La3BiO (Pm-3m), (111) surface by r2SCAN+rVV10 => workfunction 3.23 eV
NiAuBi2 (P-3m1), (01-11) surface, no spin by r2SCAN+rVV10 => workfunction 4.45 eV
MgPt$_2$Ga$_2$ (P$\bar{3}$m1), (0001) slab by r²SCAN => workfunction 4.90 eV
NiRh3 (I4/mmm), (213) surface by GGA-PBEsol => workfunction 5.00 eV
Ru3Al2Ge (P-3m1), (10-10) surface by r²SCAN => workfunction 4.54 eV
Ti$_4$SiN$_2$ (P6$_3$/mmc), (20$\bar{2}$1) slab by r²SCAN => workfunction 3.75 eV
Hf$_3$AlC (Cmcm), (011) slab by r²SCAN => workfunction 3.73 eV
molybdenum dinitride (MoN$_2$) (P$\bar{6}$m2), (0001) slab by r²SCAN => workfunction 6.73 eV
ScRu$_2$Sb (Fm$\bar{3}$m), (331) slab by r2SCAN+rVV10 => workfunction 3.86 eV
La$_5$CuBi$_3$ (P6$_3$/mcm), (11$\bar{2}$0) slab by r2SCAN+rVV10 => workfunction 3.42 eV
Cu$_2$HfGa (P6$_3$/mmc), (11$\bar{2}$2) slab by r²SCAN => workfunction 3.91 eV
Fe$_5$Ge (C2/m), (310) slab by r²SCAN => workfunction 4.63 eV
ZrNiGe$_2$ (P4/nmm), (102) slab by r²SCAN => workfunction 4.36 eV
Nb$_2$TcOs (Fm$\bar{3}$m), (211) slab by r²SCAN => workfunction 3.98 eV
Sc$_5$Pd$_2$Bi (I4/mcm), (001) slab by r²SCAN => workfunction 3.83 eV
tetragonal pentamolybdenum trisilicide (I4/mcm), (100) slab by r²SCAN => workfunction 4.07 eV
ScPdAg$_2$ (I4/mmm), (110) slab by r²SCAN => workfunction 4.20 eV
Sc2RuZn3 (R-3m), (11-23) surface by r²SCAN => workfunction 3.82 eV
Ni2CuIn (I4/mmm), (213) surface, no spin by r²SCAN => workfunction 4.53 eV
Sc6CoTe2 (P-62m), (10-10) surface by r²SCAN => workfunction 3.18 eV
Hf$_3$SiC$_2$ (P6$_3$/mmc), (10$\bar{1}$0) slab by r²SCAN => workfunction 3.37 eV
CeCoGa (C2/m), (001) slab, spin-restricted by r²SCAN => workfunction 2.51 eV
TiMoC$_2$ (R$\bar{3}$m), (10$\bar{1}$4) slab by r2SCAN+rVV10 => workfunction 3.96 eV
CsCl-type LiAg (Pm-3m), (111) surface by r²SCAN => workfunction 3.41 eV